First-principles data

PET-OMat-S (machine-learned potential) predicts that monoclinic RbAgInCl6 (space group C2) has a volume of 32.6 Å³/atom. PBEsol gives orthorhombic ZrInSb2 (010) (space group Amm2) (5.9-Å-thick slab) a work function of 4.25 eV. r²SCAN+SOC predicts that Ta on the Ti site (Ta(Ti)) (next to 6 Ga, 2 Ti and 4 Zn) in monoclinic Ti5Zn2Ga5 (space group C2/m) (Ta doping level: 20%) has a density of states within about 0.4 eV of the Fermi level of 0.507 states/eV per atom. LDA gives tetragonal GaBi2 (110) (space group I4/mmm) (13.2-Å-thick slab) a work function of 4.27 eV.